- cubic perovskite PbSnO3 (Pm-3m, #221), at 8 GPa: DFT (PBEsol) cell parameter a 4.008 Å, density 9.646 g/cc, average nearest-neighbour interatomic distance 2.170 Å, shortest Sn–neighbor distance in the first coordination shell 2.004 Å, longest Sn bond length in the first coordination shell 2.004 Å, volume strain εV -4.275 %; vs observed: PbSnO3 (phase not stated) at ambient pressure: density 8.1 g/cm³
- YScIn2Al2N6 (P3m1, #156), -0.5% uniaxial strain along [0001]: DFT (PBEsol) cell parameter a 3.180 Å, unit cell dimension c 15.33 Å, density 6.205 g/cc, average nearest-neighbour interatomic distance 2.202 Å, shortest Y–neighbor distance in the first coordination shell 2.319 Å, longest Y bond length in the first coordination shell 2.325 Å
- TiWO5 (Pm, #6), -2.4% uniaxial strain along [001]: DFT (PBEsol) cell parameter a 6.167 Å, length of lattice vector b 3.709 Å, unit cell dimension c 7.159 Å, density 6.328 g/cc, average nearest-neighbour interatomic distance 1.862 Å, shortest W–neighbor distance in the first coordination shell 1.777 Å
- GeSi2N4 (Pm, #6), -1% uniaxial strain along [001]: DFT (PBE) cell parameter a 7.818 Å, length of lattice vector b 2.999 Å, unit cell dimension c 7.764 Å, density 3.866 g/cc, average nearest-neighbour interatomic distance 1.761 Å, shortest Si–neighbor distance in the first coordination shell 1.734 Å
- Pb2TaTiO6 (Fm-3m): DFT (PBEsol) cell parameter a 7.972 Å, density 9.691 g/cc, average nearest-neighbour interatomic distance 2.154 Å
- Cd2InGa3O8 (R-3m, #166): DFT (PBEsol) cell parameter a 6.133 Å, unit cell dimension c 15.55 Å, density 6.655 g/cc, average nearest-neighbour interatomic distance 2.046 Å, shortest Cd–neighbor distance in the first coordination shell 2.157 Å, longest Cd bond length in the first coordination shell 2.174 Å
- Ba2Sc4HfZrO12 (Pm): DFT (PBEsol) cell parameter a 5.404 Å, length of lattice vector b 8.202 Å, unit cell dimension c 5.657 Å, density 6.068 g/cc, average nearest-neighbour interatomic distance 2.127 Å, conventional unit cell angle β 90.09 °
- AuCuSn2 (Pnnm, #58), +1.5% biaxial strain in the (100) plane: DFT (PBE) cell parameter a 5.281 Å, length of lattice vector b 7.522 Å, unit cell dimension c 4.455 Å, density 9.344 g/cc, average nearest-neighbour interatomic distance 2.724 Å, shortest Au–neighbor distance in the first coordination shell 2.640 Å